Calculated properties

We ran AM05 on TiNi2 [Immm] (remark: doubtful: it relaxed to a cell whose proportions differ from the given one's by over 8%) and found that its formation enthalpy is -0.41 eV atom⁻¹.

We ran PET-OMAD-S (machine-learned potential) on As4 Ga2 Mg1 Si1 [No. 40] and found that its formation enthalpy is -0.25 eV atom⁻¹.

When Sc5Al [P-62m] is calculated with OFR2, the formation enthalpy is -0.11 eV atom⁻¹.

When PtSnMoSe6 [P3m1] is calculated with RPA@r2SCAN, the formation enthalpy is -0.38 eV atom⁻¹.

We ran PBEsol on Ca1 Ge8 Mg3 O20 [No. 6] and found that its formation enthalpy is -2.08 eV atom⁻¹.

When Ag1 Co4 Fe1 Ga2 [No. 123] is calculated with SCAN+rVV10 (remark: doubtful: it includes the strain energy of another functional's geometry), the formation enthalpy is -0.04 eV atom⁻¹.

We ran optB88-vdW on Ca1 Zn1 [No. 221] and found that its formation enthalpy is -0.27 eV atom⁻¹.

When Au1 Sb1 Te2 [No. 65] is calculated with PBEsol, the formation enthalpy is -0.03 eV atom⁻¹.